crystal & space group & system & functional & remark & result \\
\hline
NbSiC$_2$ & R3m, No. 160 & - & LDA & doubtful: it includes the strain energy of another functional's geometry & heat of formation 0.15 eV/atom \\
SbOI & P4/nmm & - & r2SCAN+D3(BJ) & - & calculated electronic band gap 1.49 eV \\
Ga$_4$B$_2$As$_5$Sb & P3m1, No. 156 & - & SevenNet-0 (machine-learned potential) & - & lowest zone-centre optic mode frequency (negative when imaginary) 20.78 cm-1 \\
BeRb$_4$AsP & Cm, No. 8 & - & r2SCAN+D3(BJ)-ATM & - & average electron effective mass 0.30 m_0 \\
BTe$_3$O$_3$F$_{15}$ & P6$_3$/m, No. 176 & (0001) in-plane biaxial strain of +1.5% & evGW0@r2SCAN & - & calculated electronic band gap 9.69 eV \\
IrMn2Al3 & P4/mmm & - & optPBE-vdW & - & near-Fermi-level density of states (DOS, window half-width ≈ 0.2 eV) 0.707 states/eV per atom; spin polarization ratio near the Fermi energy -75.09 %; maximum site-projected spin moment 1.808 Bohr magnetons; magneto-crystalline anisotropy energy per atom (positive values indicate an easy axis) 0.057 meV atom⁻¹; E$_{MCA}$/V (easy axis positive) 0.692 MJ/m³; m$_L$ (most magnetic element) 0.045 Bohr magnetons \\
TiMg$_6$O$_8$ & Fm$\bar{3}$m, No. 225 & +1% uniaxial deformation along [001] & MS1 & - & hole effective mass (harmonic mean over directions) 1.996 m_0 \\
PtCo$_3$Fe & P2$_1$/m, No. 11 & - & r2SCAN & - & near-Fermi-level density of states (DOS, window half-width ≈ 0.2 eV) 0.730 states/eV per atom; spin polarization ratio near the Fermi energy -57.53 %; maximum site-projected spin moment 2.971 Bohr magnetons \\